Calculated properties

vdW-DF-cx gives monoclinic hafnia (biaxially strained by +3% in the (001) plane) a CBM effective mass of 1.37 m_e.
DFT-LDA gives Mg₂Sc₂AlGaO₈ [Pm] a CBM effective mass of 0.46 m_e.
GFN1-xTB (tight binding) gives W₂Mo₂Se₇Te [P3m1] (biaxially strained by +1% in the (0001) plane) a CBM effective mass of 0.93 m_e.
DFT-LDA gives AgBF4 [Cmcm] a CBM effective mass of 0.59 m_e.
r2SCAN meta-GGA gives PbBiFeTiO6 [Imm2] a CBM effective mass of 1.53 m_e.
DFT (PBEsol) gives a sheet of ScGe2SbS5 a CBM effective mass of 2.90 m_e.
r2SCAN meta-GGA gives rock-salt magnesium oxide (under biaxial strain of -2.4% in the (001) plane, other dimensions fixed) a CBM effective mass of 0.36 m_e.
DFT (PBEsol) predicts that Cu₂ZnTiSe₄ [I4̄2m] (P = 4 GPa) has a CBM effective mass of 1.06 m_e.
DFT (PBE) gives YGaO₃ [C2/m] a CBM effective mass of 0.39 m_e.
DFT (PBEsol) gives Al₂CS [P3m1] (biaxially strained by -0.8% in the (112̄0) plane) a CBM effective mass of 0.37 m_e.
DFT (PBEsol) predicts that Tl₆SiGeF₁₄ [Cmmm] (P = 1.5 GPa) has a CBM effective mass of 0.48 m_e.
DFT (PBEsol) predicts that K4BeAs2 [R-3m] has a CBM effective mass of 0.26 m_e.
r²SCAN+rVV10 predicts that Pb₃BrI₅ [P3m1] has a CBM effective mass of 0.48 m_e.
LDA+U predicts that Pb2HfTiO6 [Fm-3m] has a CBM effective mass of 0.26 m_e.
DFT (PBE) predicts that Ruddlesden–Popper K₂La₂Ti₃O₁₀ (biaxially strained by +0.8% in the (110) plane) has a CBM effective mass of 0.64 m_e.
r²SCAN+D3(BJ) gives Sc₃AlN₄ [Pm] a CBM effective mass of 0.57 m_e.
DFT (PBE) gives Pb₃SnTi₂O₉ [Cm] a CBM effective mass of 1.30 m_e.
TASK gives Sn₃Ge₅Se₇Te [Pm] a CBM effective mass of 0.24 m_e.
PBE+D3(BJ) predicts that ZrSn₄S₁₀ [P3̄m1] has a CBM effective mass of 0.59 m_e.
PBE+D3 gives GaAl3N4 [P-43m] (-1.6% biaxial strain in the (001) plane) a CBM effective mass of 0.42 m_e.
DFT-LDA gives wurtzite aluminum phosphide [P6₃mc] (biaxially strained by -1.2% in the (112̄0) plane) a CBM effective mass of 0.32 m_e.
PBE+D3(BJ) predicts that lithium oxide [Fm3̄m] has a CBM effective mass of 0.51 m_e.
PBE+D3 predicts that a 2D slab of gallium telluride has a CBM effective mass of 0.11 m_e.
DFT (PBE) gives InGa₂P₃ [R3] a CBM effective mass of 0.09 m_e.
DFT (PBE) predicts that Cu₃In₂AlO₆ [C2/m] (+1.5% axial strain in the [001] direction) has a CBM effective mass of 0.50 m_e.
DFT (PBEsol) predicts that WMoSe₄ [P3̄m1] (P = 6 GPa) has a CBM effective mass of 0.44 m_e.
r2SCAN meta-GGA gives K6Si2O7 [P21/c] (+0.8% uniaxial strain along [010]) a CBM effective mass of 0.49 m_e.
DFT-LDA predicts that Ga2B2N3As [Pmm2] has a CBM effective mass of 0.53 m_e.
rSCAN gives Na2PdC2 [P-3m1] (at 2.5 GPa) a CBM effective mass of 0.22 m_e.
r²SCAN+rVV10 predicts that WMoS3Se [Cm] (+1.5% biaxial strain in the (100) plane) (remark: doubtful) has a CBM effective mass of 0.54 m_e.
DFT (PBEsol) predicts that HfZrGe2O8 [C2/m] (on the lattice of HfZrTi2O8) has a CBM effective mass of 0.94 m_e.
GFN1-xTB (tight binding) gives W2SSe3 [Pmn21] (-2.25% biaxial strain in the (001) plane, other dimensions held) (remark: doubtful) a CBM effective mass of 0.46 m_e.